Compound  Space group  Method  Net moment [μB/atom]
InSe  Pnnm, No. 58  r2SCAN+rVV10  0.00